Computed values

With LAK on r2SCAN geometries, we obtain for an O atom (bonded to 1 In, 1 Ga and 1 Zn; to 2 In, 1 Ga and 1 Zn without the defect; 3.58 Å from the defect) at interstitial H (charge -1; as a hydroxyl; nearest metals Ga at 2.4 Å, In at 2.6 Å, Ga at 2.7 Å, Ga at 2.9 Å and Zn at 3.1 Å) in amorphous InGaZnO4 (cooled at 3 K/ps) (remark: such values missed their lab check; a learned potential made the glass; metals trap two of the electrons, and in HSE06 such forms are almost never as stable as charge +1) a ¹⁷O C_Q of 4.82 MHz.
With HSE06 on r2SCAN geometries, we obtain for an O atom (bonded to 2 Ga and 1 Zn; to 3 Ga without the defect; 2.82 Å from the defect) at an O vacancy holding one H (charge +1; as H on metal; the missing O was bonded to 2 Ga and 1 Zn; nearest metals Ga at 1.9 Å, Ga at 2.0 Å, Ga at 3.2 Å, Ga at 3.3 Å and Zn at 3.5 Å) in Ga-Zn-O in the amorphous phase (Ga:Zn at. ratio 5:1) (remark: such values missed their lab check; a learned potential made the glass) a ¹⁷O C_Q of 5.48 MHz.
With HSE06 on r2SCAN geometries, we obtain for an O atom (bonded to 1 In, 1 Ga and 1 Zn at 1.84 to 2.07 Å) in amorphous phase of In-Ga-Zn-O with 1:3:2 cation stoichiometry (pristine, quenched model 4) (remark: such values missed their lab check; a learned potential made the glass) a ¹⁷O C_Q of 5.20 MHz.
With HSE06 on r2SCAN geometries, we obtain for an O atom (bonded to 1 In, 2 Ga and 1 Zn; to 2 Ga and 1 Zn without the defect; 3.94 Å from the defect) at interstitial H (charge -1; as a hydroxyl; nearest metals Zn at 2.3 Å, In at 2.5 Å, Zn at 2.5 Å, In at 2.6 Å and Ga at 2.7 Å) in amorphous phase of In-Ga-Zn-O with 2:1:2 cation stoichiometry (remark: such values missed their lab check; a learned potential made the glass; it may ionize in a larger cell; metals trap two of the electrons, and in HSE06 such forms are almost never as stable as charge +1; includes a lasting rearrangement of the glass) a ¹⁷O C_Q of 2.47 MHz.
With r2SCAN, we obtain for an O atom (of a hydroxyl; neighbours Zn at 1.97 Å (which has 4 O), In at 2.15 Å (5 O), Zn at 2.24 Å (4 O); H at 1.005 Å; 1.0 Å from the defect) at interstitial H (charge +1; as a hydroxyl; nearest metals Zn at 2.4 Å, In at 2.5 Å, Zn at 2.6 Å, In at 2.7 Å and Ga at 3.0 Å) in amorphous phase of In-Ga-Zn-O with 4:2:3 cation stoichiometry (remark: such values missed their lab check; a learned potential made the glass; the sign means little, as η is near 1) a ¹⁷O C_Q of -4.65 MHz and an EFG asymmetry parameter η of 0.92.
Calculations on an O atom (bonded to 3 Ga at 1.87 to 1.98 Å) in In-Ga-O in the amorphous phase (In:Ga at. ratio 3:1) (pristine, quenched model 1) with LAK on r2SCAN geometries (remark: such values missed their lab check; a learned potential made the glass) yield a ¹⁷O C_Q of 3.46 MHz.
Calculations on an O atom (bonded to 3 In; 3.30 Å from the defect) at an O vacancy holding one H (charge -1; as H on metal; the missing O was bonded to 3 In; nearest metals In at 1.4 Å, In at 1.9 Å, In at 2.3 Å, In at 3.1 Å and In at 3.8 Å) in am-In2O3 with r2SCAN (remark: such values missed their lab check; a learned potential made the glass; metals trap two of the electrons, and in HSE06 such forms are almost never as stable as charge +1) yield a ¹⁷O C_Q of 4.84 MHz and an EFG asymmetry parameter η of 0.58.
Calculations on an O atom (bonded to 3 In and 1 Ga; 3.76 Å from the defect) at an O vacancy holding two H (charge 0; as two H on metals; the missing O was bonded to 3 In and 1 Zn; nearest metals In at 2.1 Å, In at 2.2 Å, Zn at 2.3 Å, In at 3.1 Å and In at 3.2 Å) in amorphous phase of In-Ga-Zn-O with 10:1:1 cation stoichiometry with r2SCAN (remark: such values missed their lab check; a learned potential made the glass) yield a ¹⁷O C_Q of -3.21 MHz and an EFG asymmetry parameter η of 0.55.
With LAK on r2SCAN geometries, we obtain for an O atom (bonded to 4 Ga; 3.90 Å from the defect) at interstitial H (charge -1; as H on metal; nearest metals Ga at 1.5 Å, Ga at 2.9 Å, Ga at 2.9 Å, Ga at 3.0 Å and Ga at 3.0 Å) in am-Ga2O3 (remark: such values missed their lab check; a learned potential made the glass; usually not the lowest form at this charge; includes a lasting rearrangement of the glass) a ¹⁷O C_Q of -2.42 MHz.
Calculations on an O atom (bonded to 3 In; to 4 In without the defect; 2.06 Å from the defect) at interstitial H (charge +1; as a hydroxyl; nearest metals In at 2.5 Å, Zn at 2.6 Å, In at 2.8 Å, In at 2.8 Å and Zn at 2.8 Å) in amorphous phase of In-Ga-Zn-O with 3:1:1 cation stoichiometry with r2SCAN (remark: such values missed their lab check; a learned potential made the glass; includes a lasting rearrangement of the glass) yield a ¹⁷O C_Q of 3.21 MHz and an EFG asymmetry parameter η of 0.41.
Calculations on an O atom (bonded to 1 In, 1 Ga and 1 Zn; 3.71 Å from the defect) at an O vacancy (charge +2; the missing O was bonded to 2 In and 1 Zn; nearest metals In at 2.3 Å, In at 2.6 Å, Zn at 2.8 Å, Ga at 2.9 Å and Ga at 3.4 Å) in amorphous phase of In-Ga-Zn-O with 3:2:1 cation stoichiometry with r2SCAN (remark: such values missed their lab check; a learned potential made the glass) yield a ¹⁷O C_Q of 3.99 MHz and an EFG asymmetry parameter η of 0.36.
Calculations on an O atom (bonded to 4 Zn; 3.66 Å from the defect) at interstitial H (charge -1; as a hydroxyl; nearest metals Zn at 2.3 Å, Zn at 2.4 Å, Zn at 2.5 Å, Zn at 2.7 Å and Zn at 2.9 Å) in In-Zn-O in the amorphous phase (In:Zn at. ratio 1:3) with HSE06 on r2SCAN geometries (remark: such values missed their lab check; a learned potential made the glass; it may ionize in a larger cell; metals trap two of the electrons, and in HSE06 such forms are almost never as stable as charge +1; includes a lasting rearrangement of the glass; the sign means little, as η is near 1) yield a ¹⁷O C_Q of -3.30 MHz.